First-principles data

At the r2SCAN on rescaled RPBE geometries level, a hydrogen interstitial defect (H_i) in Fe in No. 229 (ferromagnetic state, most favorable site, H–Fe coordination number 4, H from gaseous H2) (remark: this functional tends to overestimate metals' moments) shows a dissolution energy neglecting zero-point vibrations of 0.06 eV and a dissolution energy with RPBE zero-point correction of 0.15 eV.

At the optB88-vdW//rev-vdW-DF2 level, the elementary step *SiO → *O + *Si on Ir(111) (remark: not checked against measurements) shows a Δ_rE for separately adsorbed species of 0.54 eV.

According to r2SCAN on r2SCAN+rVV10 geometries, O-bound H⁺ at the 180° (10-10) DW in wz-ZnO (zigzag IDB*, defect charge +1 e, 1 defect/101 Å² of domain wall, wall constrained to stay flat while moving) (remark: not checked against measurements; the defect partly reverses its neighbours; uncorrected for its images' field, which can attract the wall) has an activation energy for the domain wall to step through the defect (easier direction) of 0.962 eV, a ΔE‡ of the domain-wall step through the defect, harder direction of 1.404 eV, an overall activation energy for the domain wall to cross the defect, easier direction of 1.867 eV and an overall energy barrier for the domain wall to pass the defect, harder direction of 1.867 eV.

According to ωB97M-V//ωB97X-D3(BJ), gaseous MoCp(OH) (name: (cyclopentadienyl)(hydroxo)molybdenum) (remark: not checked against measurements) has a vertical ionization potential of 6.34 eV, a first adiabatic ionization energy of 6.19 eV, a vertical electron affinity of 0.25 eV, an EA (adiabatic) of 0.32 eV and an anion vertical electron detachment energy (VEDE) of 0.31 eV.

At the PBEsol on r2SCAN geometries level, an added Ga atom in a-SiCN:H (H content 39 at.%) (average of the lowest-energy sites of the cells) (remark: not checked against measurements; the glass is a bond-switching model; inside a band) shows a (3+/+) CTL above the VBM of -0.45 eV.

According to r2SCAN+rVV10//rev-vdW-DF2, the reaction hfac* → CF3C(O)CC(CF3)O* + H* on Al-terminated θ-CuAl2(001) (hfac: hexafluoroacetylacetonate) (remark: not checked against measurements; the surface itself rearranges) has a Δ_rE for separately adsorbed species of 0.96 eV.

At the r2SCAN+rVV10 level, the reaction [C4H10O2Si]H* + RuO4 → [C4H10O2Si]ORuO2(OH)* at a full inhibitor layer of butyltrihydroxysilane (bound by Si(nBu)(OH)3 + H* → SiC4H11O2* + H2O; 2.8 per nm²), less one molecule per cell, on amorphous SiO2 with 4.1×10¹⁴ OH/cm² (lateral cell area: 1.45 nm²) (remark: an unconfirmed saddle; one patch of a glass that a learned potential made; the slab has a lower form) shows a reacting H···O separation at the transition state of 1.13 Å, a reacting C···O separation at the transition state of 2.49 Å and a reacting C···H separation at the transition state of 1.45 Å.

At the r2SCAN+rVV10 level, BCl3 adsorbed on 4H-SiC(0001), with one OH on each top Si atom (coverage 1.02 per nm², intact) (remark: an idealized termination) shows a Bader charge on the adsorbate (net, positive for electron loss) of 0.01 e and a vacuum level shift ΔE_vac due to adsorption of 0.00 eV.

According to DD-RSH-CAM, a zirconium dopant on a scandium site (Zr_Sc) in cubic Sc2O3 (site 8a, first coordination shell 6 × O, average site–O distance 2.12 Å) (remark: this method missed its lab check on levels) has a ZPL (h⁺ capture at q = 0) of 5.97 eV, a lattice reorganization energy λ (h⁺ capture, initial q = 0) of 1.14 eV, an average phonon energy for hole capture in charge state 0 of 69 meV, a lower bound on the HR factor for hole capture at charge 0 of 16.5, a classical barrier for nonradiative hole capture in charge state 0 of 5.14 eV and a photoluminescence peak energy for radiative recombination of a valence-band hole with the defect in charge state 0 of 4.83 eV.

According to rev-vdW-DF2, C adatom overlayer on Co/Si-terminated CoSi2(110) (simulation cell of 1.21 nm² in the surface plane) (remark: the surface itself rearranges; lies above a mixture of thinner and denser layers in rev-vdW-DF2) has a φ (coverage 4.9 nm⁻²) of 5.08 eV and a mean atoms-in-molecules (Bader) net charge per adsorbate at 4.9 per square nanometre of -1.99 e.

At the r2SCAN ΔSCF on r2SCAN+rVV10 geometries level, a surface Ru atom (bonded to 9 Ru, and to Si of the adsorbate; level with the adsorbate-free surface's top heavy atom) beside reacted Si(nPr)Cl3 (split into C3H7Cl2Si (on Ru) and Cl (on Ru)) on bare Ru(0001) (coverage 0.99 per nm²) (remark: its lab check passed, but had no case like this; other products may be lower) shows a BE(Ru 3d5/2) relative to the Fermi edge with single-line experimental calibration of 279.62 eV, a Ru 3d5/2 binding energy shift relative to the substrate peak of -0.37 eV, an initial-state contribution to the substrate-referenced ruthenium 3d5/2 binding-energy shift of -0.45 eV and a core-hole screening contribution to the Ru 3d5/2 BE shift relative to the substrate signal of 0.08 eV.

According to rev-vdW-DF2, the reaction AlH(CH3)Br(a) → Al(CH3)Br(a) + H(a) on Al-terminated γ-TiAl(110) (remark: this method missed its lab check) has a reaction barrier measured from the adsorbed reactant of 0.02 eV and an apparent activation energy relative to the gas-phase reactant of -1.80 eV.